GGA-PBEsol run on interstitial O at the coincidence interface of tetragonal MoSi2(110) with TiN(001), 1 solute per 1.06 nm², 6:12 surface unit cell match, twist angle 1.7°, TiN strain 2.7% and -3.8% (remark: not checked against measurements; an idealized interface, with no sites tried inside the TiN) finished: most negative segregation energy from an interstitial site in bulk MoSi₂ (negative if segregation is favoured) = -3.17 eV
RPBE run on interstitially dissolved O at the (103)[010] symmetric tilt boundary in C11b MoSi₂, solute coverage of one atom per 0.99 nm² (remark: not checked against measurements) finished: most negative segregation energy from an interstitial site in bulk MoSi₂ (negative if segregation is favoured) = -1.17 eV